DFT results

## m-hafnium oxide, lutetium–tungsten complex (Lu_Hf–W_Hf), charge -1, spin 1, about C1 symmetry, nucleus: Hf with 7 O at 2.04 to 2.24 Å, 3.41 Å from the atom with the most spin
r2SCAN on HSE06 geometries results
remark: hardly checked against measurements for such a metal; the isotropic part lacks core polarization
isotropic ¹⁷⁷Hf hyperfine coupling a: 8.08 MHz
axial ¹⁷⁷Hf hyperfine coupling b (A∥ = a + 2b): 0.23 MHz